Mg₃CdCu₄O₈ (No. 38) by DFT (PBE) => density of states within about 0.4 eV of the Fermi level 0.291 states/eV per atom
MgAl (No. 227) by PBE+D4 => density of states within about 0.4 eV of the Fermi level 0.409 states/eV per atom
Mo6TlS8 (R-3) by GFN1-xTB (tight binding) => density of states within about 0.4 eV of the Fermi level 0.818 states/eV per atom
HfZrTiN₃ (No. 156) by DFT (PBE) => density of states within about 0.4 eV of the Fermi level 0.338 states/eV per atom